{"compound": "Au2ZrSc3", "space_group": "P4/mmm", "method": "HSE06", "calculated E_gap [eV]": 0.0}
{"compound": "SnPb3Te3S", "space_group": "Cm", "method": "r²SCAN", "calculated E_gap [eV]": 0.8}
{"compound": "RhKCsF6", "space_group": "P3m1", "system": "+3% [0001]/[1-100] shear strain", "method": "HSE06", "calculated E_gap [eV]": 2.2}
{"compound": "Ni2Ta3", "space_group": "I4/mmm", "method": "PBEsol", "calculated E_gap [eV]": 0.0}
{"compound": "Fe2MoMnAs4", "space_group": "Pm", "method": "HSE06", "calculated E_gap [eV]": 0.0}
{"compound": "FeBaSeO6", "space_group": "P312", "method": "mBEEF", "calculated E_gap [eV]": 1.0}
{"compound": "Al2In3PSb4", "space_group": "C2", "method": "AM05", "calculated E_gap [eV]": 0.5}
{"compound": "Ag2SiO3", "space_group": "P2_12_12_1", "system": "biaxially strained by +1.5% in the (001) plane", "method": "r²SCAN+D3(BJ)", "calculated E_gap [eV]": 1.0}
{"compound": "SnGeSi4N8", "space_group": "Pm", "system": "ε = +1% along [100], all other strain components zero", "method": "HSE06@PBE", "calculated E_gap [eV]": 4.2}
{"compound": "V7Pd9", "space_group": "I4/mmm", "method": "PBEsol+DMFT", "calculated E_gap [eV]": 0.0}
{"compound": "GaIn3TeSe2S", "space_group": "P2/m", "system": "+2.25% [100]/[010] shear strain", "method": "HSE06+D3", "calculated E_gap [eV]": 1.2}
{"compound": "FeC6Sn2N6", "space_group": "P-3", "method": "HSE06", "calculated E_gap [eV]": 4.7}